| crystal | system | theory | remark | result |
|---|---|---|---|---|
| aqueous Ge(OH)F2-SiH3 + OH⁻ reaction (Ge–Si cleavage, SiGe cluster model) | 3 additional explicit water molecules, 1 M etchant, associative mechanism | r2SCAN-D4/SMD//B3LYP-D4 | this method missed its lab check | Gibbs energy of the reactant complex relative to the separated reactants (25 °C) -13.9 kJ/mol; Gibbs energy of the first transition state relative to the separated reactants (Ge-O forms and H transfer, 25 °C) 3.7 kJ/mol; Gibbs energy of the intermediate relative to the separated reactants (adduct, 25 °C) -56.0 kJ/mol; Gibbs energy of the second transition state relative to the separated reactants (Ge-Si breaks and H transfer, 25 °C) 89.9 kJ/mol; Gibbs energy of the product complex relative to the separated reactants (25 °C) -82.9 kJ/mol |
| attack of OH⁻(aq) that breaks the Ti–O bond of TiF3-OSi(OH)3 (a cluster representing titanium silicate) | 3 extra explicit H2O, [etchant] = 1 M, hydrolysis pathway | ωB97M-V/C-PCM//B3LYP-D4 | this method missed its lab check; includes the metal's uptake of water; the metal may hold too few waters; forms with a further bridge, which can be much lower, were left out | Gibbs energy of the reactant complex relative to the separated reactants (25 °C) -125.4 kJ/mol; Gibbs energy of the transition state relative to the separated reactants (Ti-O breaks, 25 °C) -93.9 kJ/mol; Gibbs energy of the product complex relative to the separated reactants (25 °C) -108.9 kJ/mol |
| the aqueous cleavage of the Si-O bond of Si(CH3)3-OSi(OH)3 (a cluster model of a silylated oxide or low-k film) by H3PO4 with H3O⁺ | 3 further explicit waters, etchant at 1 mol/L, its parts already together, direct path with no adduct | PBE0-D3(BJ)/SMD//B3LYP-D4 | this method missed its lab check | Gibbs energy of the reactant complex relative to the separated reactants (25 °C) 20.3 kJ/mol; Gibbs energy of the product complex relative to the separated reactants (25 °C) 7.9 kJ/mol |
| the aqueous oxidation of the Si-Si bond of Si(OH)2-Si on an edge of a ten-atom cage cut from silicon and capped with H, as on a (100) face (a cluster model of silicon) by H2O2 with HF | 3 further explicit waters, etchant at 1 mol/L, its parts already together, multistep oxidation | r2SCAN-D4/SMD//B3LYP-D4 | this method missed its lab check | Gibbs energy of the reactant complex relative to the separated reactants (25 °C) 3.6 kJ/mol; Gibbs energy of the intermediate relative to the separated reactants (adduct, 25 °C) 53.6 kJ/mol; Gibbs energy of the second transition state relative to the separated reactants (Si-O forms, Si-Si breaks, O-O breaks and 2 H transfers, 25 °C) 43.7 kJ/mol; Gibbs energy of the product complex relative to the separated reactants (25 °C) -504.9 kJ/mol |
| aqueous cleavage of the Si-Cl bond of Si(OSiH3)(OH)2-Cl (a cluster model of SiO2 with leftover Cl) by HF | 3 additional explicit water molecules, 1 M etchant, associative mechanism | LC-ωPBE-D3(BJ)/SMD//B3LYP-D4 | this method missed its lab check | Gibbs energy of the reactant complex relative to the separated reactants (25 °C) 17.4 kJ/mol |
| aqueous OH⁻ attack on the Si-H bond of Si(SiH3)(OH)2-H, a cluster model of silicon, in the presence of N(CH3)4⁺ | 3 additional explicit water molecules, 1 M preassociated etchant, associative pathway | ωB97M-V/C-PCM//B3LYP-D4 | this method missed its lab check | Gibbs energy of the reactant complex relative to the separated reactants (25 °C) -24.2 kJ/mol; Gibbs energy of the intermediate relative to the separated reactants (adduct, 25 °C) -11.3 kJ/mol; Gibbs energy of the second transition state relative to the separated reactants (Si-H breaks and H transfer, 25 °C) 19.7 kJ/mol; Gibbs energy of the product complex relative to the separated reactants (25 °C) -117.3 kJ/mol |
| aqueous germanium–germanium bond oxidation in the GeH2(OH)–GeH3 cluster model of Ge with ClO⁻ as the oxidant | stepwise oxidative pathway, 1 M etchant, 3 added explicit waters | ωB97M-V/SMD//B3LYP-D4 | this method missed its lab check | Gibbs energy of the reactant complex relative to the separated reactants (25 °C) 24.0 kJ/mol; Gibbs energy of the intermediate relative to the separated reactants (adduct, 25 °C) 33.7 kJ/mol; Gibbs energy of the second transition state relative to the separated reactants (Ge-O forms, Ge-Ge breaks and O-Cl breaks, 25 °C) 94.8 kJ/mol; Gibbs energy of the product complex relative to the separated reactants (25 °C) -334.7 kJ/mol |
| the aqueous cleavage of the Ge-Ge bond of GeH(GeH3)(OH)-GeH3 (a cluster model of germanium) by OH⁻ with N(CH3)4⁺ | 3 further explicit waters, etchant at 1 mol/L, its parts already together, associative path | ωB97M-V/SMD//B3LYP-D4 | this method missed its lab check | Gibbs energy of the reactant complex relative to the separated reactants (25 °C) 8.5 kJ/mol; Gibbs energy of the first transition state relative to the separated reactants (Ge-O forms and H transfer, 25 °C) 32.7 kJ/mol; Gibbs energy of the first intermediate relative to the separated reactants (adduct, 25 °C) 21.9 kJ/mol; Gibbs energy of the second intermediate relative to the separated reactants (with the bond broken and a new group on the center, 25 °C) 40.3 kJ/mol; Gibbs energy of the third transition state relative to the separated reactants (H transfer, 25 °C) 67.1 kJ/mol; Gibbs energy of the product complex relative to the separated reactants (25 °C) 1.3 kJ/mol |